{"compound": "SnCSi6", "space_group": "P-42m", "method": "MACE-MPA-0 (machine-learned potential)", "remark": "without LO-TO splitting", "highest-frequency Γ mode without LO–TO splitting [cm^-1]": 464}
{"compound": "InGaAl₂O₆", "space_group": "#146", "system": "under biaxial strain of -0.8% in the (0001) plane", "method": "PBE", "hole conductivity effective mass (directional harmonic mean) [m₀]": 1.732, "E_strain [meV/atom]": 2.035, "average in-plane normal stress (+ tensile, − compressive) [GPa]": -3.777}
{"compound": "B2 MgAg", "space_group": "Pm-3m", "method": "PW91", "DOS within ~0.2 eV of EF [states/eV per atom]": 0.287, "⟨vF⟩ [10⁵ m/s]": 12.66}
{"compound": "InGa2As3", "space_group": "P3m1", "method": "PET-MAD-S 1.6+D3(BJ) (machine-learned potential)", "remark": "without LO-TO splitting", "highest-frequency Γ mode without LO–TO splitting [cm^-1]": 258}
{"compound": "Ge₃Si₃N₈", "space_group": "#146", "method": "LDA", "cell volume per atom [Å3/atom]": 10}
{"compound": "CdMnTi₂O₆", "space_group": "#146", "system": "(0001)-plane biaxial strain: +1.5%, cell clamped out of plane", "method": "PBE", "highest spin magnetic moment among all atomic sites [μ_B]": 4.053, "E_strain [meV/atom]": 6.242, "average in-plane normal stress (+ tensile, − compressive) [GPa]": 5.873}
{"compound": "CoPtSi₂", "space_group": "#123", "method": "PET-OMat-S (machine-learned potential)", "remark": "doubtful: it relaxed to a cell whose proportions differ from the given one's by over 8%", "isotropic shear modulus μ (Hill approximation) [GPa]": 13.00, "Hill-averaged Young's modulus [GPa]": 38.12, "elastic constant C11 [GPa]": 196.0, "elastic constant C12 [GPa]": 176.6, "elastic constant C13 [GPa]": 180.4, "elastic constant C33 [GPa]": 226.6}
{"compound": "GeSi₃", "space_group": "#160", "system": "under biaxial strain of -1% in the (0001) plane", "method": "r2SCAN", "E_strain [meV/atom]": 2.911, "average in-plane normal stress (+ tensile, − compressive) [GPa]": -2.287}
{"compound": "GaAl₄P₅", "space_group": "#119", "system": "under biaxial strain of -1% in the (001) plane", "method": "AM05", "theoretical direct band gap [eV]": 1.603}
{"compound": "BaSrSb4O12", "space_group": "P2/m", "method": "PBEsol", "cell volume per atom [Å3/atom]": 15}
{"compound": "BSbO4", "space_group": "I41/amd", "method": "r2SCAN", "remark": "without LO-TO splitting", "highest-frequency Γ mode without LO–TO splitting [cm^-1]": 975}
{"compound": "Ba₂Pd₄PAs₃", "space_group": "#99", "method": "PET-OMat-S (machine-learned potential)", "K0 [GPa]": 59}